Compound	Space group	System	Functional	Remark	Result	experiment
cinnabar mercuric telluride	-	(112̄0)-plane biaxial strain: +2%	r2SCAN	-	lowest zone-center optical phonon frequency (negative if imaginary) 20.08 cm^-1	-
Mg₃Ca	Pm3̄m, #221	lattice fixed to that of Mg₃Y	HSE06	-	computed bandgap energy 0.00 eV	-
K₂YBiS₄	P2/m, #10	-	mTASK	-	CBM effective mass 0.50 m_0	-
A15 Mo₃Sn	-	-	HSE06	doubtful: it includes the strain energy of another functional's geometry	enthalpy of formation 0.05 eV per atom	-
ordered PbSnSeTe₀.₅S₀.₅	Cm, #8	+1.6% uniaxial strain parallel to [010]	HSE06	-	distance from Te to its farthest first-shell neighbor 3.329 Å; average transverse strain -0.519 %	-
CaCu	Cmcm, #63	-	r2SCAN	-	atomic volume 23.6 Å3/atom	-
Ba₂RhPd	R3m, #160	+2.25% [11̄00] uniaxial strain, lateral dimensions fixed	r2SCAN	-	lowest zone-center optical phonon frequency (negative if imaginary) 46.75 cm^-1	-
strontium hexafluorogermanate (SrGeF₆)	Fm3̄m, #225	(111) in-plane biaxial strain of +2.4%, no out-of-plane cell relaxation	r2SCAN	-	nearest-neighbor distance averaged over all atoms 1.891 Å; shortest center-to-vertex distance in the F coordination polyhedron 1.809 Å; distance from F to its farthest first-shell neighbor 1.809 Å	-
V₅Ni	P2/m, #10	-	r2SCAN	-	electronic density of states near the Fermi level (within about 0.4 eV) 1.200 states/eV per atom; frequency of the highest optical mode at Γ in the computed cell 305.1 cm^-1	-
ordered NaIn₀.₅Al₀.₅Se₂	I4̄, #82	-	PBEsol	-	⟨ε_∞⟩ 5.204; n_avg (long-wavelength limit, mean over directions) 2.281; double refraction (n_e − n_o) 0.017	-
Mg₂B	R3̄m, #166	-	r2SCAN	-	room-temperature resistivity 6.6 μΩ·cm	-
La₇Zn	Fm3̄m, #225	-	mBEEF	-	enthalpy of formation -0.03 eV per atom	-
BaMg₂CdGa	I4mm, #107	-	PBEsol	without LO-TO splitting	highest Γ-point phonon frequency 220 cm^-1	-
Ti₂GaP	R3̄m, #166	-	r2SCAN	-	lowest zone-center optical phonon frequency (negative if imaginary) 167.0 cm^-1	-
RhAg2Ga	P4/mmm	-	PBEsol	-	C13 114.5 GPa; C33 214.5 GPa; C44 70.93 GPa; directionally averaged bare plasma frequency 4.639 eV; ab-plane unscreened plasma frequency 5.283 eV; Drude plasma frequency for light polarized along c 2.958 eV	-
CsSnFBr₂	P2₁/m, #11	pressure: 3 GPa	HSE06	-	distance from Br to its farthest first-shell neighbor 2.946 Å; volume change -14.83 %	-
Al₅N₂As₃	Imm2, #44	-	HSE06	-	atomic volume 16.8 Å3/atom	-
Hf₂ZnGa	Amm2, #38	-	r2SCAN	-	enthalpy of formation -0.40 eV per atom	-
Sr₂ScNbO₆	Fm3̄m, #225	-	r2SCAN+D3(BJ)-ATM	-	enthalpy of formation -3.45 eV per atom	-
YCuSnSe₂S	Cc, #9	(100)-plane biaxial strain: +1.2%	GW (G0W0@r2SCAN)	-	computed direct gap E_g,dir 1.978 eV	-
ordered In₀.₇₅Al₀.₂₅As	Pmm2, #25	-	r2SCAN	-	atomic volume 26.9 Å3/atom	-
Ca3NP	P63/mmc	-	LDA	-	computed direct gap E_g,dir 0.690 eV	-
MoSi2-type Au2Al	I4/mmm	+1% biaxial strain in the (110) plane	r2SCAN+SOC	-	computed bandgap energy 0.00 eV	unstrained Au2Al (phase not stated): band gap 0 eV (metallic, no gap)
Ga₅N₂As₃	Imm2, #44	-	SOGGA	-	enthalpy of formation -0.20 eV per atom	-
Ba3P2S8	R-3m	-	r2SCAN+D3(BJ)-ATM	-	enthalpy of formation -1.54 eV per atom	-
Hg₂MgZn₃S₆	Cm, #8	strained +4.5% in shear between [001] and [010]	HSE06	-	lowest zone-center optical phonon frequency (negative if imaginary) 26.40 cm^-1	-
Hf3NbPd8	Immm	-	PET-MAD-S 1.6 (machine-learned potential)	-	enthalpy of formation -0.71 eV per atom	-
BaHfAs₂O₈	C2/m, #12	-	MACE-MPA-0 (machine-learned potential)	-	atomic volume 16.7 Å3/atom	-
Nb₃CuAu₂Zn₆	Cmmm, #65	-2.4% uniaxial strain parallel to [010]	HISS+SOC	-	electronic density of states near the Fermi level (within about 0.4 eV) 0.302 states/eV per atom; longitudinal stress in uniaxial tension (+) or compression (−) -2.140 GPa	-
Sn5C	P3m1	-	vdW-DF2	-	atomic volume 33.0 Å3/atom	-
MgCd₂Se₃	Cmc2₁, #36	-	r2SCAN	without LO-TO splitting	highest Γ-point phonon frequency 280 cm^-1	-
TmBi₂O₄I	P4/mmm, #123	-	HSE06	doubtful	computed bandgap energy 2.19 eV	-